First-principles data

With r2SCAN+rVV10, we obtain for InNb₄Se₄Te₄ in R3m, no. 160 a density of 6.33 g/cm³, an energy above competing phases of 18 meV/atom and a cohesive energy of 4.63 eV/atom.